- TiRu [Imma]: PBEsol density of states within about 0.2 eV of the Fermi level 0.761 states/eV per atom, mean Fermi velocity 4.069 10⁵ m/s
- BaCrF6 [Fm-3m], keeping the SrCrF6 lattice: PBEsol density of states within about 0.2 eV of the Fermi level 0.959 states/eV per atom, spin polarisation near the Fermi level 100 %, largest spin moment on one atom 1.653 μB
- NbNiSi [P4/nmm]: PBEsol density of states within about 0.2 eV of the Fermi level 0.795 states/eV per atom, energy relative to the Pnma structure 38.46 meV/atom
- Ca2Ir2Pb [Immm]: SCAN density of states within about 0.2 eV of the Fermi level 0.448 states/eV per atom